gaseous SbCl2(OEt), name: dichloro(ethoxo)antimony | ωB97M-V//ωB97X-D3(BJ) | Sb(5p) character of the attached electron's orbital at the anion's equilibrium geometry 78 % | Cl(3p) character of the attached electron's orbital at the anion's equilibrium geometry 16 % | root-mean-square radius of the excess electron's orbital at the optimized anion geometry 1.9 Å
gaseous Sb(OH), name: hydroxoantimony | ωB97M-V//ωB97X-D3(BJ) | Sb(5p) character of the attached electron's orbital at the anion's equilibrium geometry 96 % | root-mean-square radius of the excess electron's orbital at the optimized anion geometry 2.0 Å
gaseous SbHF2, name: difluorohydridoantimony | ωB97M-V//ωB97X-D3(BJ) | Sb(5p) character of the attached electron's orbital at the anion's equilibrium geometry 88 % | F(2p) character of the attached electron's orbital at the anion's equilibrium geometry 11 % | root-mean-square radius of the excess electron's orbital at the optimized anion geometry 1.8 Å
gaseous Sb4, name: tetraantimony | ωB97M-V//ωB97X-D3(BJ) | Sb(5p) character of the attached electron's orbital at the anion's equilibrium geometry 96 % | root-mean-square radius of the excess electron's orbital at the optimized anion geometry 2.7 Å
gaseous SbO, name: antimony monoxide | ωB97M-V//ωB97X-D3(BJ) | Sb(5p) character of the attached electron's orbital at the anion's equilibrium geometry 75 % | O(2p) character of the attached electron's orbital at the anion's equilibrium geometry 22 % | root-mean-square radius of the excess electron's orbital at the optimized anion geometry 1.9 Å
gaseous SbCl2(NCO), name: dichloro(isocyanato)antimony | ωB97M-V//ωB97X-D3(BJ) | Sb(5p) character of the attached electron's orbital at the anion's equilibrium geometry 77 % | Cl(3p) character of the attached electron's orbital at the anion's equilibrium geometry 14 % | root-mean-square radius of the excess electron's orbital at the optimized anion geometry 2.0 Å
gaseous SbCl, name: antimony monochloride | ωB97M-V//ωB97X-D3(BJ) | Sb(5p) character of the attached electron's orbital at the anion's equilibrium geometry 94 % | Cl(3p) character of the attached electron's orbital at the anion's equilibrium geometry 5 % | root-mean-square radius of the excess electron's orbital at the optimized anion geometry 1.9 Å